butanal adsorbed on bare Co(0001), adsorbed as the whole molecule, 1.19 per square nanometre / vdW-DF2 / shortest C(adsorbate)-Co(surface) bond length 2.05 Å
CH3N(CH3)CH2CN(CH2)CH3 adsorbate on the Al/Co-terminated CoAl(110) facet / rev-vdW-DF2 / shortest adsorbate-to-substrate C–Co bond distance 1.87 Å / shortest adsorbate-to-substrate N–Co bond distance 2.19 Å / d_max(C-N) within the adsorbate 1.49 Å / C–C bond distance in the adsorbate 1.52 Å